Computed values

We ran transition-state theory on optB88-vdW//r2SCAN+rVV10 on tetrakis(dimethylamido)hafnium adsorbed on a full inhibitor layer of imidazole (bound by imidazole + OH* → C3H3N2* + H2O; 3.3 per nm²), less one molecule per cell, on amorphous HfO2 with 6.7 OH/nm² (1.19 nm² periodic slab model) (remark: not checked against measurements; a better pose may have been missed; one patch of a glass that a learned potential made; with estimated vibrations) and found that its Arrhenius activation energy of molecular desorption (250 °C) is 1.42 eV, its log10 of the rate constant of molecular desorption in s⁻¹ (150 °C) is 2.2, its log10 of the rate constant of molecular desorption in s⁻¹ (250 °C) is 5.4 and its log10 of the rate constant of molecular desorption in s⁻¹ (350 °C) is 7.6.